DFT results

Crystal  Symmetry  Functional  Lightness (L*)  CIELAB a*  b* value  Colour coordinate C* (CIELAB)
MgNiGe  I4/mmm, tetragonal  DFT (r2SCAN)  76  -3  7  8
ErNi₂Al₃  P6/mmm, hexagonal  DFT (r2SCAN)  75  -6  7  9
Mn₂ZnGe  P4/mmm, tetragonal  DFT (r2SCAN)  75  1  2  2
ScMgIn₆  P4/mmm, tetragonal  DFT (r2SCAN)  90  1  3  3
CeNi₄Si  Cmmm, orthorhombic  DFT (r2SCAN)  82  1  7  7
NbAu₂Zn  P4/mmm, tetragonal  DFT (r2SCAN)  78  -2  5  5
Ba₂Rh₃PdSn₄  P4̄m2, tetragonal  DFT (r2SCAN)  77  3  11  12
Sc2RhPtGa4  Amm2  DFT (r2SCAN)  76  5  2  6
TiPt₆In  P4/mmm, tetragonal  DFT (r2SCAN)  84  -3  -2  4
TiV₃  Fm3̄m, cubic  DFT (r2SCAN)  75  3  0.00  3
Au5Zn4  P63/mcm  DFT (r2SCAN)  88  2  4  4
HfZr₃C₃N  R3m, rhombohedral  DFT (r2SCAN)  66  -6  -2  6
Mg₃AgIn₂  P4/mmm, tetragonal  DFT (r2SCAN)  93  1  1  2
La₃CuN  Pnma, orthorhombic  DFT (r2SCAN)  78  -1  14  14
Ca₆Ga₂NF  Fm3̄m, cubic  DFT (r2SCAN)  61  6  -14  15
SrCu2Zn4  I4/mmm  DFT (r2SCAN)  78  2  1  2